Simulation summary

Within r2SCANh, a neutral native F interstitial in Ag3 F12 Sb1 [P-1, No. 2] (32-atom cell) (remark: doubtful) is found to have a computed gap between the highest occupied and lowest unoccupied levels of 0.000 eV. Ge1 O4 Ti1 [C2/m, No. 12] was studied in HSE, where its computed bandgap energy equals 4.54 eV. Within optB88-vdW, a neutral missing Ni atom (site 2 of 3) in V-Ni compound VNi7 [P-6m2, No. 187] (24-atom cell, Ni-rich) (remark: doubtful: it includes the strain energy of another functional's geometry) is found to have a formation energy of 1.40 eV. Within r2SCAN+D3(BJ), a sheet of InSbSTe2 [Pm] (1 layer) (remark: doubtful) is found to have a conduction band minimum below the vacuum level of 4.93 eV. Within GGA-PBEsol, Ru1 Se1 Te1 Zr6 [P-6, No. 174] is found to have an atomic volume of 20.1 A^3/atom. Within r²SCAN, a Fe substitutional on Cu in Hf-Cu-Zn compound Hf3Cu2Zn3 [P-62m, No. 189] (1 in 6) is found to have a mean density of states in a window of roughly ±0.4 eV centred on EF of 0.669 states/eV per atom. Within GGA-PBEsol, a (100) film of CaCuAl (about 14 Å thick (on the ordered crystal's own axes), with Ag for the outermost Cu) is found to have a mean density of states in a window of roughly ±0.2 eV centred on EF of 0.480 states/eV per atom. Within r²SCAN, a thin (101)-oriented layer of iron nitride (Fe8N) (about 8 Å thick, with Al for the outermost Fe) is found to have a mean density of states in a window of roughly ±0.2 eV centred on EF of 0.560 states/eV per atom, an electron spin polarization in an energy window around EF of -53.74 % and a maximum spin magnetic moment on a single atom of 2.969 μB.